| Crystal | Symmetry | System | Theory | Vacuum work function [eV] |
|---|---|---|---|---|
| TbGa3 | P63/mmc | (20-21) surface | DFT-r2SCAN | 4.06 |
| SnTi₃ | Pm3̄m, No. 221 | (1 1 1) surface | r2SCAN+rVV10 | 4.31 |
| Al₃La₄O₁₀ | I4/mmm, No. 139 | (0 0 1) surface | DFT-PBEsol | 2.60 |
| Cu₃Ti | Pmmn, No. 59 | (0 0 1) surface | DFT-r2SCAN | 4.44 |
| N₂ScTi | R3̄m, No. 166 | (101̄4) surface | DFT-PBEsol | 2.67 |
| IrNi₃Y₂ | R3̄m, No. 166 | (011̄5) surface, spin-unpolarized | DFT-PBEsol | 3.71 |
| GdAl2 | Fd-3m | (331) surface | DFT-r2SCAN | 3.39 |
| CaIr2GaSi | P4/nmm | (100) surface | DFT-r2SCAN | 4.08 |
| Al₂Pd₅Y | I4/mmm, No. 139 | (1 1 4) surface | DFT-r2SCAN | 4.43 |
| AlCTi₂ MAX phase | P6₃/mmc, No. 194 | (101̄0) surface | DFT-PBEsol | 4.09 |
| N₃Sc₂Zr | C2/m, No. 12 | (1 0 1̄) surface | DFT-r2SCAN | 2.09 |
| As₂PtTh₂ | P6₃/mmc, No. 194 | (101̄2) surface | r2SCAN+rVV10 | 3.15 |
| EuRuB4 | Pbam | (010) surface | DFT-r2SCAN | 3.46 |
| LuNi₅ | P6/mmm, No. 191 | (213̄1) surface | DFT-r2SCAN | 4.23 |
| AlCo₆Fe₅ | Immm, No. 71 | (1 0 1) surface | DFT-r2SCAN | 4.37 |
| Al₂Fe₃Si₄ | Cmcm, No. 63 | (1 3 0) surface, spin-unpolarized | DFT-r2SCAN | 4.68 |